DFT results

Ca_Ga–F_N in wurtzite gallium nitride (charge 0, spin 1/2, about C1 symmetry, nucleus: N with 4 Ga at 1.93 to 1.96 Å, 1.96 Å from the atom with the most spin, the lower in isotropic coupling's size of 2 such) was studied in HSE06 (remark: this charge is never the stable one), where its ¹⁴N HFC principal value A_ii (lowest in magnitude) equals 33.0 MHz, its intermediate-magnitude principal value of the ¹⁴N hyperfine tensor equals 33.1 MHz, its largest-magnitude principal value of the ¹⁴N hyperfine tensor equals 44.4 MHz and its part of the ¹⁴N hyperfine constant a_iso due to core-electron spin polarization equals -3.20 MHz.
Within HSE06, Pd on Al's site in wurtzite AlN (P63mc) (charge -2, spin 1/2, about Cs symmetry, nucleus: N with 3 Al at 1.79 to 1.82 Å and 1 Pd at 2.20 Å, 2.2 Å from the atom with the most spin, mean of 2 alike) is found to have a ¹⁴N HFC principal value A_ii (lowest in magnitude) of 1.02 MHz, an intermediate-magnitude principal value of the ¹⁴N hyperfine tensor of 1.30 MHz, a largest-magnitude principal value of the ¹⁴N hyperfine tensor of 9.20 MHz and a part of the ¹⁴N hyperfine constant a_iso due to core-electron spin polarization of -2.25 MHz.